First-principles data

BiW2O7 [#139]; r2SCAN+rVV10; bulk modulus K 89 GPa
HfPt5Al2 [I4/mmm]; DFT-r2SCAN; bulk modulus K 230 GPa
NdYb2Ag2 [#127]; DFT-r2SCAN; bulk modulus K 45 GPa
Li2MgSnSe4 [#4]; r2SCAN+rVV10; bulk modulus K 34 GPa
CaScO2 [R-3m]; DFT-r2SCAN; bulk modulus K 153 GPa
Y3O [P6322]; DFT-r2SCAN; bulk modulus K 69 GPa
LuHf2Ta4N8 [#10]; DFT-r2SCAN; bulk modulus K 246 GPa
LaAcN2 [#166]; r2SCAN+rVV10; bulk modulus K 124 GPa
Fr2O (francium oxide) [#62]; r2SCAN+rVV10; bulk modulus K 20 GPa
Sc3CrO6 [#148]; DFT-r2SCAN; bulk modulus K 192 GPa
SnGe5 [#2]; r2SCAN+rVV10; bulk modulus K 66 GPa
BaGeO3 (barium germanate) [#4]; DFT-r2SCAN; bulk modulus K 60 GPa
trirutile iron tellurate; r2SCAN+rVV10; bulk modulus K 206 GPa
Ag3Hg [Amm2]; DFT-r2SCAN; bulk modulus K 92 GPa
Th4O7 [#227]; r2SCAN+rVV10; bulk modulus K 185 GPa
RbSc2Ti3N6 [P3m1]; DFT-r2SCAN; bulk modulus K 187 GPa
Ca2Ag3AuZr2O8 [#3]; DFT-r2SCAN; bulk modulus K 110 GPa
KNb2CS2 [#166]; DFT-r2SCAN; bulk modulus K 117 GPa
FeCoSb [#216]; DFT-r2SCAN; bulk modulus K 144 GPa
CuGe2As3 [#9]; DFT-r2SCAN; bulk modulus K 72 GPa
NaB13C2 [#74]; DFT-r2SCAN; bulk modulus K 208 GPa
CoW3N6 [Cm]; DFT-r2SCAN; bulk modulus K 209 GPa
Sr3MgCdAs2Se2 [#160]; r2SCAN+rVV10; bulk modulus K 51 GPa
Hf2V4Al3C3 [C2/c]; DFT-r2SCAN; bulk modulus K 178 GPa
TaMnCoAl [#216]; DFT-r2SCAN; bulk modulus K 228 GPa
PbTa2S4 [#26]; DFT-r2SCAN; bulk modulus K 80 GPa
Hf8C5 [#166]; DFT-r2SCAN; bulk modulus K 178 GPa
CsSe4S5 [#2]; r2SCAN+rVV10; bulk modulus K 11 GPa
ordered Ga0.2Al0.8As [#82]; r2SCAN+rVV10; bulk modulus K 77 GPa
YMnFeO4 [#62]; DFT-r2SCAN; bulk modulus K 129 GPa
Y4O5Te [#164]; DFT-r2SCAN; bulk modulus K 127 GPa
Ca2YAgAsBr5 [P-3m1]; r2SCAN+rVV10; bulk modulus K 22 GPa